First-principles data

compound  space group  theory  result
Cs₂Mo₃O(PO₄)(P₂O₇)₂  P2₁/m, no. 11  r2SCAN+U  ΔE to next VB (same spin) 0.00 eV
Na₂ScTiS₄  P2/m, no. 10  r2SCAN  ΔE to next VB (same spin) 1.73 eV
BaCr₂H₆  Cmmm, no. 65  r2SCAN  ΔE to next VB (same spin) 0.42 eV
Tl2VI2Br4  Immm  r2SCAN+U+rVV10  ΔE to next VB (same spin) 0.14 eV
Ba₂IrO₅  Pnma, no. 62  r2SCAN  ΔE to next VB (same spin) 0.00 eV
Na₂Ag₂PuSe₄  C2/m, no. 12  r2SCAN  ΔE to next VB (same spin) 0.01 eV
Li₃Mn₂PaSe₆  C2/m, no. 12  r2SCAN  ΔE to next VB (same spin) 0.16 eV
CsAgInF6  Imma  r2SCAN  ΔE to next VB (same spin) 0.25 eV
Cs₃Bi₂PuS₆  C2/m, no. 12  r2SCAN+rVV10  ΔE to next VB (same spin) 0.14 eV; absolute VBM↑–VBM↓ separation 1.15 eV
Bi₂ZnMnO₆  P4mm, no. 99  r2SCAN+U  ΔE to next VB (same spin) 0.00 eV
NiCO₃ (nickel(II) carbonate)  Pna2₁, no. 33  r2SCAN+U  ΔE to next VB (same spin) 0.02 eV
Hg₂CrPaO₆  R3̄, no. 148  r2SCAN+U  ΔE to next VB (same spin) 0.20 eV
FeBO₃ (ferric borate)  Pnma, no. 62  r2SCAN+U  ΔE to next VB (same spin) 0.00 eV
K₂RaIrO₄  I4̄m2, no. 119  r2SCAN  ΔE to next VB (same spin) 0.51 eV
TlIrIO6  P312  r2SCAN  ΔE to next VB (same spin) 0.20 eV
AcAlOsO₆  P312, no. 149  r2SCAN  ΔE to next VB (same spin) 0.01 eV